{"formula": "VCaPbO4", "sg": "I4mm", "xc": "LDA", "near-Fermi-level density of states (DOS, window half-width ≈ 0.2 eV) [states/eV per atom]": 0.287, "spin polarization near the Fermi level [%]": 82.12, "largest on-site spin moment [μ_B]": 0.585}
{"formula": "Hf2N2S", "sg": "P6_3/mmc", "xc": "PET-OMat-S (machine-learned potential)", "mean atomic volume [Å³/atom]": 14.3}
{"formula": "trigonal ZrLi2F6", "xc": "GW (G0W0 from PBE)", "calculated band gap [eV]": 10.87}
{"formula": "WS2", "case": "freestanding sheet, +1% biaxial strain in its plane", "xc": "HSE06", "calculated smallest direct gap [eV]": 2.145}